DFT results

sapphire (alumina), Mo_Al center, charge state 0, total spin 3/2, approximate point group C3; r2SCAN on HSE06 geometries; combined contribution of all aluminum atoms to the net spin magnetisation 0.06 electrons; combined contribution of all molybdenum atoms to the net spin magnetisation 2.35 electrons; combined contribution of all oxygen atoms to the net spin magnetisation 0.58 electrons